First-principles data

## (001)-oriented potassium nitrite surface in P2_1/c, 10.1 Å film
DFT-HSE06 results
average nearest-neighbor distance: 1.619 Å
separation of the film's two opposite outermost atomic planes: 8.576 Å
minimum distance between any two atoms: 1.235 Å

## (110)-oriented intermetallic PtPd4 surface in I4/m, 13.0 Å film
DFT-r2SCAN results
average nearest-neighbor distance: 2.709 Å
separation of the film's two opposite outermost atomic planes: 11.98 Å
minimum distance between any two atoms: 2.662 Å

## Nb2S (niobium sulfide) in C2/m, (100)-oriented surface, 6.8 Å film
DFT-r2SCAN results
average nearest-neighbor distance: 2.563 Å
separation of the film's two opposite outermost atomic planes: 4.735 Å
minimum distance between any two atoms: 2.517 Å

## Ti2CoNiSi2 (titanium cobalt nickel silicide) in Pmc2_1, (010)-oriented surface, 13.8 Å film
DFT-r2SCAN results
average nearest-neighbor distance: 2.359 Å
separation of the film's two opposite outermost atomic planes: 12.43 Å
minimum distance between any two atoms: 2.227 Å

## KTlCl4 (potassium thallium chloride) in I4_1/a, (001)-oriented surface, 7.5 Å film
DFT-HSE06 results
average nearest-neighbor distance: 2.563 Å
separation of the film's two opposite outermost atomic planes: 6.636 Å
minimum distance between any two atoms: 2.426 Å

## (110)-oriented intermetallic FePt2Zn surface in P4/mmm, 9.8 Å film
DFT-PBEsol results
average nearest-neighbor distance: 2.591 Å
separation of the film's two opposite outermost atomic planes: 8.212 Å
minimum distance between any two atoms: 2.544 Å

## RbPbTlBr6 (rubidium lead thallium bromide) in P312, (11-20)-oriented surface, 3.8 Å film
DFT-r2SCAN results
average nearest-neighbor distance: 2.743 Å
separation of the film's two opposite outermost atomic planes: 3.468 Å
minimum distance between any two atoms: 2.587 Å

## (110)-oriented intermetallic Dy2CuGa surface in P4/mmm, 4.9 Å film
DFT-PBEsol results
remark: not the ground state
average nearest-neighbor distance: 2.787 Å
separation of the film's two opposite outermost atomic planes: 2.699 Å
minimum distance between any two atoms: 2.731 Å